Calculated properties

Zn on Al's site next to interstitial H in α-Al2O3 (space group R-3c) (charge +1, spin 1/2, about C1 symmetry, nucleus: O with 3 Al at 1.89 to 1.98 Å, with the most spin) was studied in DD-PBE0 on HSE06 geometries, where its a<sub>iso</sub>(¹⁷O) equals -57.4 MHz, its ¹⁷O dipolar hyperfine coupling T (A∥ = a<sub>iso</sub> + 2T) equals -120 MHz, its oxygen-17 quadrupole coupling constant (QCC) equals -12.9 MHz and its atomic spin population (Voronoi partitioning) equals 0.769 electrons.